Computed values

compound, symmetry, system, theory, density of states within about 0.4 eV of the Fermi level [states/eV per atom]
HfV3C4, R-3m, "neutral Hf-on-V antisite (site 1 of 2), 32-atom cell", r2SCAN meta-GGA, 0.397
RhAl2Cu2, P4/m, -, DFT (PBEsol), 0.372